Computed values

Compound, Case, Method, Remark, Defect-induced band shift relative to the Fermi level in cation plane 7 [eV], Defect-induced band shift relative to the Fermi level in cation plane 8 [eV]
wurtzite-phase Al0.67Sc0.33N(0001) layer between two platinum (111) contacts held at the same potential, "8 cation planes thick, ordered alloy with zigzag chains of the rarer cation, fcc Pt strained to fit the film, abrupt single-domain model, polarized from bottom to top, with one added H atom in the layer of cation plane 2 from the bottom, one per 55 Å², neutral cell, planes counted from the interface that the polarization points away from", r²SCAN+rVV10, not checked against measurements, -0.12, -0.06